With rev-vdW-DF2, we obtain for AlH(CH<sub>3</sub>) adsorbed on Al/Cu-terminated θ-CuAl<sub>2</sub>(101) a nearest surface Cu distance from adsorbate Al of 2.39 Å, a shortest Al(adsorbate)–Al(surface) bond length of 2.80 Å, a nearest surface Al distance from adsorbate H of 1.79 Å, an adsorbate Al–C bond length of 1.96 Å, an adsorbate C–H bond length of 1.10 Å and an adsorbate Al–H bond length of 1.72 Å.
Calculations on AlCl3* on Al/Cu-terminated η2-CuAl(001), Miller indices in the b < c < a setting with rev-vdW-DF2 yield a nearest surface Cu distance from adsorbate Al of 2.35 Å, a shortest Al(adsorbate)–Al(surface) bond length of 3.02 Å, a nearest surface Al distance from adsorbate Cl of 2.38 Å and a length of the longest Al-Cl bond within the adsorbed species of 2.33 Å.